formula & space group & case & functional & surface formation energy [J m-2] \\
\hline
intermetallic Ir3Cu4Al3 & P2/m & (100) facet, 5.6 Å thin film & PET-OMat-S (machine-learned potential) & 1.79 \\
ZrNb3N4 (zirconium niobium nitride) & P-6m2 & (11-20) facet, 6.0 Å thin film & SevenNet-0 (machine-learned potential) & 1.69 \\